Within DFT-PBEsol, antiperovskite Ca3NSb (+1.2% uniaxial strain along [001]) is found to have a bulk modulus of 61 GPa.

cubic FeSbV (at 4 GPa) was studied in DFT-r2SCAN, where its mean atomic volume equals 15.5 Å^3/atom.

BeHgS2 (P3m1) was studied in PET-MAD-S 1.6 (machine-learned potential), where its bulk modulus equals 68 GPa.

rock salt zirconium carbide (+2.25% biaxial strain in the (001) plane) was studied in PBEsol+SOC, where its DOS within ~0.2 eV of EF equals 0.151 states/eV per atom and its average vF equals 5.354 10⁵ m/s.

Within DFT-PBEsol, C3TaTi2 (P-3m1) is found to have a crystallographic density Dx of 8.426 g/cm^3, a mean nearest-neighbor separation of 2.168 Å, a unit-cell parameter a of 3.080 Å, a unit-cell parameter c of 7.503 Å and an average nearest-neighbor distance at the 6-coordinate Ti site of 2.165 Å.

C3NbTa2 (P-3m1) was studied in PET-OMat-S (machine-learned potential), where its lowest Γ-point phonon frequency excluding acoustic modes (imaginary reported as negative) equals 86.31 1/cm.

Al2As2InN (I-4m2) was studied in DFT-PBE (remark: without LO-TO splitting), where its maximum zone-center phonon frequency (no LO-TO splitting) equals 429 1/cm.

face-centered cubic silver (+1.5% shear strain between [001] and [110]) was studied in DFT-PBEsol, where its mean nearest-neighbor separation equals 2.850 Å, its smallest first-neighbour distance of silver equals 2.850 Å and its longest Ag bond length in the first coordination shell equals 2.881 Å.

Within DFT-r2SCAN, hexagonal SnTi3 is found to have a DOS within ~0.2 eV of EF of 0.971 states/eV per atom.

Mo2NbTi (Cmmm) was studied in DFT-PBEsol, where its bulk modulus equals 210 GPa.

wurtzite aluminum nitride (-1.5% uniaxial strain along [11-20]) was studied in DFT-PBEsol, where its average lateral strain equals 0.375 %.

Within r2SCANh, cubic gallium arsenide is found to have a calculated lowest direct bandgap of 1.472 eV. Measurements on it find a band gap of 1.4 eV (300 K).